Simulation summary

Ca₂MoO₆Sc [C2/m] by DFT (r2SCAN) (remark: doubtful) -> net moment 0.10 μB/atom
F₅Hf₂O [Immm] by LAK -> density of states within about 0.2 eV of the Fermi level 0.348 states/eV per atom
KAgO2 [Pmmm], -2% biaxial strain in the (001) plane by AM05 -> mean electron mass 0.71 m_e
Cu₂Gd [Imma], under biaxial strain of +3% in the (001) plane, other dimensions fixed by HSEsol -> computed band gap 0.00 eV